First-principles data

According to DFT-PBEsol, NiCo4Ge2 in R-3m, rhombohedral ((0001) in-plane biaxial strain of -0.75%) has a lattice constant a of 3.843 Å, a c of 19.08 Å, a ρ_calc of 8.977 g cm⁻³, an average nearest-neighbor distance of 2.336 Å, a shortest Co–X distance (X in the first shell) of 2.322 Å and a distance from Co to its farthest first-shell neighbor of 2.737 Å. At the PET-OMat-S (machine-learned potential) level, Sr3RuFe2O9 in P-3m1 (-0.5% biaxial strain in the (11-20) plane) shows a strain-induced change in total energy of 0.474 meV per atom and a mean biaxial stress (tension positive) of -1.251 GPa. According to DFT-HSE06, Na2CdSiSe4 in I-42m, tetragonal has a calculated minimum vertical band gap of 2.612 eV and a 50th-percentile optical transition energy of 6.916 eV. According to PBEsol+DMFT, Y3FeMg5 in P-62m, hexagonal (with the lattice vectors of Y3FeIn5) has a calculated band gap of 0.00 eV.